First-principles data

According to DD-PBE0 on HSE06 geometries, an interstitial hydrogen atom adjacent to a silver substitutional in Si (+1 charge state, S = 1/2, symmetry close to C1) has a combined contribution of all silver atoms to the net spin magnetisation of 0.12 electrons, a combined contribution of all hydrogen atoms to the net spin magnetisation of 0.03 electrons and a combined contribution of all silicon atoms to the net spin magnetisation of 0.85 electrons. At the HSE06 level, an interstitial silver atom in α-quartz SiO2 (0 charge state, S = 1/2, symmetry close to C2) (remark: this charge is never the stable one) shows a combined contribution of all silver atoms to the net spin magnetisation of 0.35 electrons, a combined contribution of all oxygen atoms to the net spin magnetisation of 0.46 electrons and a combined contribution of all silicon atoms to the net spin magnetisation of 0.19 electrons.